Computed values

formula; system; method; remark; mean length of the stretching bonds [Å]
(101) surface of α-cristobalite SiO2 with 4.9 Q³ silanols/nm²; band of the Hf-O stretch of OH bonded to Hf and Zr (one mode per cell) at the reacting site after the step Zr-O-H* + HfCl4 → Zr-O-HfCl3* + HCl (earlier: ZrCl4 binds at O-H and loses Cl as HCl, then H2O replaces the grafted group's Cl with OH, releasing HCl (three times)), 1.6 nm² surface cell; DFT-PBEsol; the product may have lower forms; 2.159